alpha-Sb2Te3, H interstitial by r2SCAN+rVV10 with HSE06 band edges (remark: a lower state may be missing; this method missed its lab check) -> q_max (stable charge states) 1 e, lowest stable charge state -1 e
GaSb, Sb-site Sn by r2SCAN+rVV10 with HSE06 band edges (remark: this method missed its lab check) -> q_max (stable charge states) 0.00 e, lowest stable charge state -1 e
argutite (GeO2), Ru interstitial by DD-RSH-CAM (remark: a further charge may be stable; a lower state may be missing; this method missed its lab check) -> q_max (stable charge states) 4 e, lowest stable charge state 0.00 e
zincblende BN, B-site Fe by DD-RSH-CAM (remark: a charge may not be stable; this method missed its lab check) -> q_max (stable charge states) 2 e
molybdenite (MoS2) in P63/mmc, no. 194, Mo-site Na by HSE06 hybrid DFT -> q_max (stable charge states) 0.00 e
HfZrO4 in Cmmm, Ti on Zr's site by DD-RSH-CAM (remark: the carriers may be the host's own; a charge may not be stable; this method missed its lab check) -> q_max (stable charge states) 2 e, lowest stable charge state -2 e
alpha-Ga2O3 in R-3c, interstitial H by r2SCAN with HSE06 band edges -> q_max (stable charge states) 1 e, lowest stable charge state 0.00 e
As substitutional at the Se site of freestanding single-layer InSe by dielectric-dependent range-separated hybrid r2SCAN -> upper end of the range of stable charges 1 e, most negative stable charge state -1 e
α-AlF3 in R-3c, interstitial Cr by r2SCAN with HSE06 band edges (remark: a lower state may be missing; the guest may have taken a host atom's site) -> q_max (stable charge states) 3 e
InN, Ru interstitial by DD-RSH-CAM (remark: a lower state may be missing; a further charge may be stable; a charge may not be stable; this method missed its lab check) -> q_max (stable charge states) 4 e
AlAs, Al-site Ni by r2SCAN with HSE06 band edges (remark: this method missed its lab check) -> q_max (stable charge states) 0.00 e
monoclinic Al7ScN8 in Cm, no. 8, Al-site B, ordered alloy, Wyckoff position 4b, coordinated by 4 N at an average distance of 1.89 Å by r2SCAN with HSE06 band edges (remark: a charge may not be stable; a further charge may be stable) -> q_max (stable charge states) 0.00 e, lowest stable charge state -1 e
t-Te, substitutional Si by DD-RSH-CAM (remark: a further charge may be stable; this method missed its lab check) -> q_max (stable charge states) 0.00 e, lowest stable charge state -2 e
rutile TiO2 in P42/mnm, no. 136, N interstitial by r2SCAN with HSE06 band edges (remark: a lower state may be missing; a further charge may be stable) -> q_max (stable charge states) 3 e, lowest stable charge state -3 e
α-SnO in P4/nmm, no. 129, Cl interstitial by DD-RSH-CAM (remark: a lower state may be missing; this method missed its lab check) -> q_max (stable charge states) 1 e, lowest stable charge state 0.00 e
WO3 in P21/c, interstitial Ti by r2SCAN with HSE06 band edges (remark: a lower state may be missing; a further charge may be stable) -> q_max (stable charge states) 4 e, lowest stable charge state 0.00 e
H adatom on freestanding monolayer 1T-PtS2 by HSE06 hybrid DFT -> upper end of the range of stable charges 1 e, most negative stable charge state -1 e
monoclinic HfO2 in P21/c, no. 14, Hf-site Y by HSE06 hybrid DFT (remark: not checked against measurements) -> q_max (stable charge states) 1 e, lowest stable charge state -1 e
GaP, W interstitial by r2SCAN with HSE06 band edges (remark: a lower state may be missing) -> q_max (stable charge states) 2 e, lowest stable charge state 0.00 e
YAl3N4 in Cm, Mg on Al's site, an ordered alloy, on the 2a site with 4 N neighbours at a mean 1.95 Å by r2SCAN with HSE06 band edges (remark: a further charge may be stable; this method missed its lab check) -> q_max (stable charge states) 1 e, lowest stable charge state -1 e
normal spinel Al2MgO4, Mg-site As by HSE06 hybrid DFT -> q_max (stable charge states) 3 e, lowest stable charge state -1 e
4H-SiC in P63mc, Nb on Si's site, on the 2a site with 4 C neighbours at a mean 1.88 Å by HSE06 hybrid DFT -> q_max (stable charge states) 1 e, lowest stable charge state -1 e
zinc-blende GeSi in F-43m, interstitial Al by DD-RSH-CAM (remark: a lower state may be missing; this method missed its lab check) -> q_max (stable charge states) 1 e, lowest stable charge state 0.00 e
zinc-blende GaAs in F-43m, interstitial Mo by DD-RSH-CAM (remark: a lower state may be missing; this method missed its lab check) -> q_max (stable charge states) 2 e, lowest stable charge state 0.00 e
α-Si3N4, Si-site Er, 6c Wyckoff site, 4 N neighbors, mean distance 1.74 Å by HSE06 hybrid DFT (remark: not checked against measurements) -> q_max (stable charge states) 1 e, lowest stable charge state -1 e
cubic TiSrO3 in Pm-3m, no. 221, Sr-site Sn by r2SCAN with HSE06 band edges (remark: a further charge may be stable) -> q_max (stable charge states) 2 e, lowest stable charge state 0.00 e
cubic Cu2O in Pn-3m, no. 224, Cu-site Cd by r2SCAN with HSE06 band edges (remark: this method missed its lab check) -> q_max (stable charge states) 1 e, lowest stable charge state -1 e
zincblende BP in F-43m, no. 216, B-site Ni by r2SCAN with HSE06 band edges (remark: this method missed its lab check) -> q_max (stable charge states) 1 e
AlSb in F-43m, interstitial Ta by DD-RSH-CAM (remark: a lower state may be missing; this method missed its lab check) -> q_max (stable charge states) 2 e, lowest stable charge state -1 e
2H-MoSe2 in P63/mmc, no. 194, Ni interstitial by HSE06 hybrid DFT (remark: a lower state may be missing; a further charge may be stable; this method missed its lab check) -> q_max (stable charge states) 1 e, lowest stable charge state 0.00 e
rhombohedral GeTe, Te-site Cl by HSE06 hybrid DFT (remark: this method missed its lab check) -> q_max (stable charge states) 1 e, lowest stable charge state 0.00 e
wurtzite CdS, F interstitial by HSE06 hybrid DFT (remark: a lower state may be missing; this method missed its lab check) -> q_max (stable charge states) 1 e, lowest stable charge state -1 e